Relaxed structures from a DFT study of these cases:
- a 2-atom Rh cluster on hydroxylated monoclinic HfO2(-111), with 2.3 terminal OH and 2.3 bridging OH per nm²
- a single Rh adatom on hydroxylated monoclinic HfO2(-111), with 2.3 terminal OH and 2.3 bridging OH per nm²
- a 3-atom Rh cluster on hydroxylated monoclinic HfO2(-111), with 2.3 terminal OH and 2.3 bridging OH per nm²
- a 4-atom Rh cluster on hydroxylated monoclinic HfO2(-111), with 2.3 terminal OH and 2.3 bridging OH per nm²
- a 5-atom Rh cluster on hydroxylated monoclinic HfO2(-111), with 2.3 terminal OH and 2.3 bridging OH per nm²
- a 6-atom Rh cluster on hydroxylated monoclinic HfO2(-111), with 2.3 terminal OH and 2.3 bridging OH per nm²

They can include metastable forms and reference structures, such as a clean host or a free molecule. Learned potentials proposed many of the starting structures, and made any amorphous part.

A slab (H12Hf36O78Rh6, net moment 2 μB), relaxed in PBEsol with the first 45 atoms held:
132
Lattice="11.8704 0 0 -4.9449 11.0328 0 0 0 29.8" pbc="T T F"
H 5.752 0.768 2.002
H 0.146 4.445 2.002
H 6.412 8.123 2.002
O 6.536 0.736 2.554
O 0.931 4.414 2.554
O 7.197 8.091 2.554
H 7.313 2.318 2.788
H 1.708 5.995 2.788
H -3.897 9.673 2.788
O 7.826 3.063 3.194
O 2.221 6.74 3.194
O -3.384 10.418 3.194
O 10.59 0.437 3.717
O 4.985 4.115 3.717
O -0.62 7.792 3.717
O 4.18 0.523 3.891
O -1.425 4.201 3.891
O 4.84 7.878 3.891
O 1.743 1.993 4.308
Hf 9.5 2.306 4.263
O 8.008 5.67 4.308
Hf 3.895 5.984 4.263
O 2.403 9.348 4.308
Hf -1.71 9.662 4.263
Hf 6.26 0.164 4.484
O 8.253 0.694 4.527
Hf 3.756 2.563 4.467
Hf 0.655 3.842 4.484
O 2.648 4.372 4.527
Hf -1.849 6.241 4.467
Hf 6.92 7.519 4.484
O -2.957 8.05 4.527
Hf 4.416 9.918 4.467
Hf 0.508 0.409 4.787
Hf 6.773 4.087 4.787
Hf 1.168 7.764 4.787
O 5.818 2.115 5.187
O 0.212 5.793 5.187
O 6.478 9.47 5.187
O -0.556 2.245 5.378
O 5.71 5.923 5.378
O 0.105 9.6 5.378
O 8.502 3.201 5.728
O 2.897 6.879 5.728
O -2.708 10.556 5.728
O 3.697 2.772 6.431
O -1.903 6.44 6.43
O 4.368 10.148 6.426
O 6.612 0.157 6.804
O 1.014 3.838 6.8
O 7.275 7.505 6.782
O 0.201 0.308 6.948
O 6.478 3.985 6.933
O 0.862 7.65 6.944
Hf 5.478 1.981 7.294
Hf -0.097 5.648 7.279
Hf 6.15 9.332 7.281
Hf 5.991 5.963 7.54
O 4.218 0.406 7.588
Hf -0.259 2.299 7.59
O -1.378 4.085 7.596
O 4.875 7.769 7.565
Hf 0.386 9.642 7.583
O 9.645 1.684 7.734
Hf 8.521 3.505 7.745
O 4.019 5.368 7.691
Hf 2.899 7.17 7.743
O -1.586 9.025 7.689
Hf -2.701 10.859 7.749
Hf 8.36 0.121 7.972
Hf 2.769 3.799 8.018
Hf -2.849 7.474 7.966
O 1.75 1.807 8.349
O 8.021 5.476 8.347
O 2.44 9.148 8.329
O 7.257 1.977 8.509
O 1.617 5.641 8.54
O -3.984 9.306 8.497
O 4.552 2.994 8.822
O -1.079 6.593 8.844
O 5.166 10.289 8.84
O 5.991 6.306 9.574
O 0.381 9.867 9.608
O -0.247 2.64 9.673
O 8.838 3.561 9.942
O 3.235 7.195 9.913
O -2.382 10.863 9.876
O 2.463 3.731 10.101
O -3.185 7.364 10.053
O 3.061 11.013 10.064
Hf 1.397 1.647 10.493
Hf 7.746 5.415 10.472
Hf 2.12 9.027 10.456
O 5.648 1.348 10.701
Hf 7.588 1.949 10.734
Hf -3.571 9.322 10.738
O 0.155 0.077 10.807
Hf 4.592 3.246 10.833
Hf 2.019 5.643 10.816
Hf -1.099 6.897 10.781
Hf 5.086 10.572 10.791
O 6.552 3.82 10.9
O 0.89 7.448 10.865
O 6.295 8.794 10.875
O 0.069 5.069 11.095
Hf 5.035 7.241 11.054
Hf -1.333 3.544 11.175
Hf -0.623 10.802 11.181
O 3.324 1.664 11.277
O 9.574 1.521 11.4
O 4.159 5.314 11.443
O -1.519 8.835 11.364
O -2.369 5.428 11.552
O 3.912 9.03 11.555
O 6.701 6.417 12.11
O 1.16 9.977 12.107
H 7.215 7.147 12.538
H 1.631 10.676 12.608
O 7.127 1.788 12.836
O -3.758 8.856 12.831
O 2.308 6.087 12.87
Rh 2.636 2.206 13.013
Rh -3.404 10.959 12.995
Rh 0.222 2.047 13.053
H -2.875 8.58 13.15
Rh 3.519 4.407 13.151
O -1.345 3.347 13.253
H 7.873 1.929 13.448
Rh 5.182 2.344 13.465
H 1.565 6.23 13.476
Rh 3.818 0.31 13.852
H -1.21 4.096 13.854

A slab (H12Hf36O78Rh6, net moment 4 μB), relaxed in rev-vdW-DF2 with the first 45 atoms held:
132
Lattice="11.8704 0 0 -4.9449 11.0328 0 0 0 29.8" pbc="T T F"
H 5.752 0.768 2.002
H 0.146 4.445 2.002
H 6.412 8.123 2.002
O 6.536 0.736 2.554
O 0.931 4.414 2.554
O 7.197 8.091 2.554
H 7.313 2.318 2.788
H 1.708 5.995 2.788
H -3.897 9.673 2.788
O 7.826 3.063 3.194
O 2.221 6.74 3.194
O -3.384 10.418 3.194
O 10.59 0.437 3.717
O 4.985 4.115 3.717
O -0.62 7.792 3.717
O 4.18 0.523 3.891
O -1.425 4.201 3.891
O 4.84 7.878 3.891
O 1.743 1.993 4.308
Hf 9.5 2.306 4.263
O 8.008 5.67 4.308
Hf 3.895 5.984 4.263
O 2.403 9.348 4.308
Hf -1.71 9.662 4.263
Hf 6.26 0.164 4.484
O 8.253 0.694 4.527
Hf 3.756 2.563 4.467
Hf 0.655 3.842 4.484
O 2.648 4.372 4.527
Hf -1.849 6.241 4.467
Hf 6.92 7.519 4.484
O -2.957 8.05 4.527
Hf 4.416 9.918 4.467
Hf 0.508 0.409 4.787
Hf 6.773 4.087 4.787
Hf 1.168 7.764 4.787
O 5.818 2.115 5.187
O 0.212 5.793 5.187
O 6.478 9.47 5.187
O -0.556 2.245 5.378
O 5.71 5.923 5.378
O 0.105 9.6 5.378
O 8.502 3.201 5.728
O 2.897 6.879 5.728
O -2.708 10.556 5.728
O -1.908 6.45 6.446
O 4.371 10.148 6.448
O 3.688 2.771 6.45
O 6.614 0.154 6.827
O 1.023 3.83 6.811
O 7.283 7.51 6.799
O 0.203 0.295 6.96
O 6.47 3.982 6.955
O 0.865 7.649 6.967
Hf 5.46 1.991 7.345
Hf -0.098 5.649 7.298
Hf 6.157 9.334 7.311
O 4.21 0.398 7.639
Hf -0.264 2.288 7.561
O -1.385 4.088 7.602
Hf 5.995 5.965 7.567
O 4.876 7.772 7.595
Hf 0.395 9.639 7.612
O 9.635 1.677 7.716
O 4.024 5.361 7.708
O -1.585 9.014 7.711
Hf 8.506 3.501 7.751
Hf 2.9 7.164 7.762
Hf -2.703 10.824 7.776
Hf 8.362 0.113 8.011
Hf -2.858 7.466 8.022
Hf 2.785 3.788 8.059
O 1.756 1.782 8.383
O 8.019 5.48 8.379
O 2.464 9.148 8.362
O 7.246 1.963 8.542
O 1.621 5.629 8.572
O -3.992 9.293 8.567
O 4.527 2.976 8.901
O -1.079 6.592 8.88
O 5.213 10.312 8.911
O -0.284 2.598 9.628
O 5.99 6.315 9.615
O 0.403 9.856 9.643
O 8.825 3.545 9.923
O 3.238 7.192 9.948
O -2.429 10.854 9.956
O -3.182 7.346 10.143
O 3.093 11.027 10.135
O 2.401 3.678 10.167
Hf 1.47 1.678 10.495
Hf 7.727 5.389 10.528
Hf 2.13 9.011 10.502
O 5.628 1.342 10.762
Hf 7.56 1.961 10.781
Hf -1.097 6.849 10.833
O 6.523 3.809 10.933
Hf 2.019 5.637 10.88
Hf -3.551 9.295 10.927
Hf 5.12 10.569 10.876
Hf 4.515 3.202 11.018
O 0.042 5.051 11.023
O 0.902 7.443 10.95
O 6.313 8.796 10.987
O 0.184 0.143 11.073
Hf -1.32 3.486 11.091
Hf 5.022 7.199 11.125
Hf -0.629 10.821 11.217
O -1.458 8.791 11.408
O 3.229 1.632 11.502
O 9.606 1.598 11.514
O 4.079 5.311 11.532
O -2.372 5.328 11.643
O 3.925 9.018 11.619
O 6.663 6.341 12.179
O 1.273 9.991 12.218
O 0.308 2.748 12.274
H 1.855 10.739 12.487
H 7.159 7.069 12.635
H 0.96 3.366 12.699
O 7.218 1.717 12.886
O 2.048 5.835 12.973
O -3.7 8.497 12.961
Rh 0.725 0.892 13.232
Rh 3.402 4.18 13.304
H -3.026 7.877 13.3
Rh -2.467 10.209 13.385
H 7.996 1.764 13.469
H 1.293 6.042 13.545
Rh 5.307 2.541 13.592
Rh 4.792 0.058 13.782
Rh 2.991 1.692 13.775

A slab (H12Hf36O78Rh6, net moment 2 μB), relaxed in PBEsol with the first 45 atoms held:
132
Lattice="11.8704 0 0 -4.9449 11.0328 0 0 0 29.8" pbc="T T F"
H 5.752 0.768 2.002
H 0.146 4.445 2.002
H 6.412 8.123 2.002
O 6.536 0.736 2.554
O 0.931 4.414 2.554
O 7.197 8.091 2.554
H 7.313 2.318 2.788
H 1.708 5.995 2.788
H -3.897 9.673 2.788
O 7.826 3.063 3.194
O 2.221 6.74 3.194
O -3.384 10.418 3.194
O 10.59 0.437 3.717
O 4.985 4.115 3.717
O -0.62 7.792 3.717
O 4.18 0.523 3.891
O -1.425 4.201 3.891
O 4.84 7.878 3.891
O 1.743 1.993 4.308
Hf 9.5 2.306 4.263
O 8.008 5.67 4.308
Hf 3.895 5.984 4.263
O 2.403 9.348 4.308
Hf -1.71 9.662 4.263
Hf 6.26 0.164 4.484
O 8.253 0.694 4.527
Hf 3.756 2.563 4.467
Hf 0.655 3.842 4.484
O 2.648 4.372 4.527
Hf -1.849 6.241 4.467
Hf 6.92 7.519 4.484
O -2.957 8.05 4.527
Hf 4.416 9.918 4.467
Hf 0.508 0.409 4.787
Hf 6.773 4.087 4.787
Hf 1.168 7.764 4.787
O 5.818 2.115 5.187
O 0.212 5.793 5.187
O 6.478 9.47 5.187
O -0.556 2.245 5.378
O 5.71 5.923 5.378
O 0.105 9.6 5.378
O 8.502 3.201 5.728
O 2.897 6.879 5.728
O -2.708 10.556 5.728
O 3.702 2.795 6.432
O -1.892 6.475 6.433
O 4.382 10.164 6.429
O 6.613 0.162 6.807
O 1.025 3.847 6.794
O 7.291 7.515 6.78
O 0.203 0.297 6.943
O 6.473 3.987 6.94
O 0.868 7.658 6.952
Hf 5.469 1.987 7.309
Hf -0.1 5.654 7.279
Hf 6.159 9.329 7.281
Hf -0.268 2.302 7.524
O -1.392 4.092 7.527
Hf 6.003 5.976 7.537
O 4.871 7.772 7.51
O 4.208 0.403 7.572
Hf 0.394 9.652 7.596
O 9.645 1.68 7.727
Hf 8.511 3.505 7.741
O 4.04 5.374 7.741
Hf 2.904 7.188 7.743
O -1.577 9.022 7.72
Hf -2.695 10.836 7.754
Hf 8.361 0.121 7.982
Hf 2.785 3.807 8.023
Hf -2.85 7.47 7.997
O 1.739 1.803 8.328
O 8.034 5.481 8.335
O 2.451 9.168 8.324
O 7.243 1.968 8.507
O 1.627 5.647 8.535
O -3.982 9.296 8.53
O 4.499 2.925 8.861
O -1.089 6.571 8.864
O 5.185 10.252 8.869
O 6.081 6.476 9.534
O -0.268 2.705 9.566
O 0.432 9.95 9.615
O 8.871 3.551 9.896
O 3.255 7.25 9.897
O -2.37 10.875 9.898
O 8.053 0.033 10.081
O 2.434 3.724 10.118
O -3.19 7.352 10.11
Hf 1.425 1.691 10.405
Hf 7.77 5.402 10.466
Hf 2.15 9.058 10.465
Hf 7.609 2.001 10.727
O 6.496 3.843 10.655
O 0.218 0.137 10.803
Hf 2.036 5.675 10.787
Hf -1.091 6.877 10.805
O 0.913 7.458 10.846
Hf -3.517 9.339 10.791
Hf 5.158 10.599 10.808
O 5.662 1.416 10.908
Hf 4.548 3.234 10.912
Hf 5.064 7.251 11.033
Hf -1.255 3.491 11.092
O 0.086 5.086 11.095
O 6.379 8.824 11.109
Hf -0.601 10.842 11.216
O 4.124 5.364 11.343
O -1.501 8.83 11.284
O 9.645 1.566 11.431
O 3.205 1.653 11.364
O 3.949 9.056 11.541
O -2.333 5.325 11.551
O 0.387 2.573 12.114
O 6.607 6.231 12.108
O 1.178 9.987 12.069
H 1 3.053 12.715
H 6.226 5.5 12.665
O 7.522 2.534 12.77
O 2.254 5.835 12.881
O -3.386 9.597 12.886
H 1.252 9.966 13.037
Rh 3.41 2.057 13.342
H 8.196 2.093 13.316
Rh 3.867 4.511 13.269
H -4.205 9.861 13.34
H 1.521 5.85 13.516
Rh -1.794 10.712 13.592
Rh 5.728 2.92 13.8
Rh 4.746 0.937 15.024
Rh 3.89 3.271 15.408

A slab (H12Hf36O78Rh6, net moment 2 μB), relaxed in rev-vdW-DF2 with the first 45 atoms held:
132
Lattice="11.8704 0 0 -4.9449 11.0328 0 0 0 29.8" pbc="T T F"
H 5.752 0.768 2.002
H 0.146 4.445 2.002
H 6.412 8.123 2.002
O 6.536 0.736 2.554
O 0.931 4.414 2.554
O 7.197 8.091 2.554
H 7.313 2.318 2.788
H 1.708 5.995 2.788
H -3.897 9.673 2.788
O 7.826 3.063 3.194
O 2.221 6.74 3.194
O -3.384 10.418 3.194
O 10.59 0.437 3.717
O 4.985 4.115 3.717
O -0.62 7.792 3.717
O 4.18 0.523 3.891
O -1.425 4.201 3.891
O 4.84 7.878 3.891
O 1.743 1.993 4.308
Hf 9.5 2.306 4.263
O 8.008 5.67 4.308
Hf 3.895 5.984 4.263
O 2.403 9.348 4.308
Hf -1.71 9.662 4.263
Hf 6.26 0.164 4.484
O 8.253 0.694 4.527
Hf 3.756 2.563 4.467
Hf 0.655 3.842 4.484
O 2.648 4.372 4.527
Hf -1.849 6.241 4.467
Hf 6.92 7.519 4.484
O -2.957 8.05 4.527
Hf 4.416 9.918 4.467
Hf 0.508 0.409 4.787
Hf 6.773 4.087 4.787
Hf 1.168 7.764 4.787
O 5.818 2.115 5.187
O 0.212 5.793 5.187
O 6.478 9.47 5.187
O -0.556 2.245 5.378
O 5.71 5.923 5.378
O 0.105 9.6 5.378
O 8.502 3.201 5.728
O 2.897 6.879 5.728
O -2.708 10.556 5.728
O 3.698 2.793 6.448
O -1.897 6.471 6.447
O 4.376 10.161 6.443
O 6.616 0.16 6.822
O 1.029 3.843 6.81
O 7.295 7.512 6.795
O 0.2 0.294 6.963
O 6.468 3.98 6.959
O 0.864 7.653 6.972
Hf 5.47 1.989 7.332
Hf -0.101 5.655 7.302
Hf 6.159 9.332 7.302
O 4.869 7.769 7.533
O 4.207 0.401 7.596
Hf -0.269 2.298 7.551
O -1.394 4.089 7.552
Hf 6.002 5.971 7.564
Hf 0.394 9.648 7.624
O 9.642 1.671 7.744
O -1.578 9.013 7.739
Hf 8.509 3.497 7.761
O 4.037 5.363 7.756
Hf 2.903 7.18 7.763
Hf -2.696 10.831 7.775
Hf 8.358 0.111 8.012
Hf -2.852 7.458 8.026
Hf 2.782 3.793 8.055
O 1.744 1.797 8.362
O 8.033 5.473 8.368
O 2.45 9.162 8.354
O 7.235 1.961 8.549
O 1.622 5.637 8.576
O -3.987 9.291 8.566
O 4.5 2.913 8.909
O -1.087 6.561 8.906
O 5.186 10.245 8.908
O -0.275 2.689 9.607
O 6.066 6.452 9.578
O 0.425 9.946 9.657
O 8.873 3.54 9.934
O 3.258 7.242 9.932
O -2.361 10.868 9.941
O 8.047 0.02 10.128
O 2.429 3.708 10.171
O -3.192 7.342 10.154
Hf 1.432 1.685 10.455
Hf 7.767 5.39 10.516
Hf 2.149 9.052 10.513
O 6.489 3.832 10.721
Hf 7.605 1.988 10.791
Hf 2.031 5.666 10.844
Hf -3.522 9.329 10.848
O 0.218 0.128 10.853
Hf -1.096 6.865 10.861
O 0.908 7.453 10.898
Hf 5.156 10.584 10.862
O 5.654 1.403 10.979
Hf 4.533 3.222 10.976
O 0.082 5.069 11.141
Hf 5.055 7.232 11.097
O 6.373 8.806 11.143
Hf -1.262 3.474 11.152
Hf -0.605 10.828 11.286
O 4.12 5.342 11.4
O -1.502 8.819 11.357
O 9.648 1.548 11.488
O 3.19 1.639 11.468
O -2.344 5.311 11.628
O 3.941 9.039 11.618
O 1.191 9.98 12.14
O 0.383 2.551 12.185
O 6.628 6.238 12.178
O 7.551 2.528 12.84
H 0.974 3.022 12.809
H 6.296 5.53 12.783
O 2.235 5.856 12.945
O -3.407 9.586 12.949
H 1.272 9.885 13.102
H 8.225 2.089 13.387
Rh 3.864 4.507 13.371
H -4.221 9.844 13.413
Rh 3.414 2.036 13.477
H 1.503 5.918 13.577
Rh -1.775 10.677 13.709
Rh 5.75 2.926 13.918
Rh 4.777 0.917 15.169
Rh 3.905 3.286 15.545
